{"formula": "Ta2MnF12", "sg": "No. 2", "xc": "r2SCAN+rVV10", "volume [Å³/atom]": 13.5}
{"formula": "GaCu2BSe2S2", "sg": "No. 40", "xc": "r²SCAN", "mean distance from S to its nearest neighbour [Å]": 1.979}
{"formula": "CuNb2C MAX phase", "case": "neutral Cu vacancy (V_Cu), 32 atoms/cell", "xc": "r²SCAN", "mean outward shift of the defect site's first shell of neighbours [Å]": -0.025, "largest shift of a host atom [Å]": 0.172}
{"formula": "Pt2ZrSe6", "sg": "No. 164", "case": "Zr-site Ta (Ta_Zr), 1 of 4 replaced", "xc": "r2SCAN+D3(BJ)", "lattice constant a [Å]": 3.711, "lattice constant c [Å]": 16.90, "mean distance from the doped site to its 6 nearest neighbours [Å]": 2.610, "change in volume per atom [%]": -0.389}
{"formula": "WSnCdO6", "sg": "No. 102", "case": "neutral O vacancy (V_O) (4-fold site), 36 atoms/cell", "xc": "HSE", "calculated widest gap near the Fermi level [eV]": 2.462, "calculated gap between filled and empty levels [eV]": 2.462}
{"formula": "Al6Cu3Ru", "sg": "No. 156", "case": "neutral Al vacancy (V_Al) (site 3 of 6), 30-atom supercell, referenced to the pure elements", "xc": "PET-OMAD-S (machine-learned potential)", "formation energy [eV]": 2.48}
{"formula": "Ga2Co4Mn2C", "case": "(101) film, thickness ≈ 8 Å, indices referred to the ordered cell, Ni substituted for the outermost Co", "xc": "HSE", "calculated band gap [eV]": 0.00}
{"formula": "Li2O(001) slab", "sg": "No. 136", "case": "13.8 Å thick layer", "xc": "r²SCAN", "ionization energy [eV]": 5.05}
{"formula": "PdPt5", "sg": "No. 123", "xc": "GGA-PBEsol", "volume [Å³/atom]": 14.9}
{"formula": "ordered Cd0.8Hg0.2O(100) slab", "sg": "No. 12", "case": "14.4 Å thick layer", "xc": "HSE", "ionization energy [eV]": 5.17}
{"formula": "SnSSe", "sg": "No. 24", "case": "Se-site As (As_Se), 25% As substitution", "xc": "DFT-LDA", "calculated gap between filled and empty levels [eV]": 0.281}
{"formula": "Y2Ge2Bi", "sg": "No. 127", "case": "neutral Y vacancy (V_Y), 30 atoms/cell", "xc": "HSE", "density of states within about 0.4 eV of the Fermi level [states/eV per atom]": 0.380}
{"formula": "NbInO3", "sg": "No. 148", "case": "sheet, 4-layer stack", "xc": "rVV10", "ionization energy [eV]": 4.40}
{"formula": "Ba3Sn2O7", "sg": "I4/mmm", "case": "Cr substituting for Sn, 1 in 4", "xc": "r2SCAN+rVV10", "remark": "doubtful: it includes the strain energy of another functional's geometry", "substitution energy [eV]": -0.37}
{"formula": "Rh2Co3Ru3", "sg": "No. 25", "xc": "BEEF-vdW", "net magnetic moment [μB/atom]": 0.60}
{"formula": "Ni3Ta(0001) slab", "sg": "No. 166", "case": "12.8 Å thick layer", "xc": "HISS", "density of states within about 0.2 eV of the Fermi level [states/eV per atom]": 0.297}
{"formula": "kieserite-type H2MnSeO5", "case": "Mn-site Fe (Fe_Mn), 1 of 4 replaced", "xc": "r²SCAN", "remark": "not the ground state", "lattice constant a [Å]": 7.112, "lattice constant b [Å]": 8.178, "lattice constant c [Å]": 7.817, "mean distance from the doped site to its 6 nearest neighbours [Å]": 2.125, "change in volume per atom [%]": -1.366}
{"formula": "Rb2H2Te(010) slab", "sg": "No. 15", "case": "11.8 Å thick layer", "xc": "HSE", "ionization energy [eV]": 3.94}
{"formula": "KPbP", "sg": "P63mc", "xc": "HISS", "calculated band gap [eV]": 1.06}
{"formula": "Ir4Ni4Pd", "sg": "I4/mmm", "xc": "GGA-PBEsol", "net magnetic moment [μB/atom]": 0.21}
{"formula": "Pd2ZrLa", "sg": "No. 123", "xc": "r²SCAN", "density of states within about 0.2 eV of the Fermi level [states/eV per atom]": 0.825, "mean Fermi velocity [10⁵ m/s]": 4.240}
{"formula": "ordered LaIn0.2Al0.8", "sg": "No. 123", "case": "neutral Al vacancy (V_Al) (site 2 of 2), 40-atom supercell, referenced to the pure elements", "xc": "HSE", "remark": "doubtful: it includes the strain energy of another functional's geometry", "formation energy [eV]": 1.15}
{"formula": "Al2GaIn4As7", "sg": "No. 1", "xc": "r²SCAN", "calculated widest gap near the Fermi level [eV]": 0.817, "calculated gap between filled and empty levels [eV]": 0.817}
{"formula": "La5NS4", "sg": "I4/mmm", "xc": "PET-OMat-S (machine-learned potential)", "elastic constant C44 [GPa]": 24.59, "Poisson's ratio (Hill average)": 0.278, "longitudinal speed of sound in a polycrystal [km/s]": 4.796, "transverse speed of sound in a polycrystal [km/s]": 2.662, "elastic Debye temperature [K]": 305.1}